{"compound": "6H-PbI2", "method": "PBEsol, with HSE06's band energies", "momentum relaxation time τm of electrons [fs]": 9, "μn from full matrix elements, maximum over axes [cm2/V·s]": 55, "conduction-band density-of-states mass from the HSE06 band structure [m_0]": 0.49, "n-type Seebeck coefficient magnitude predicted by that model for 10¹⁸ carriers/cm³ [μV K⁻¹]": 400, "product of the electron mobility and the 3/2 power of the relative DOS effective mass [cm2/V·s]": 14, "electron mobility μn parallel to c (tetragonal, trigonal or hexagonal symmetry) [cm2/V·s]": 11}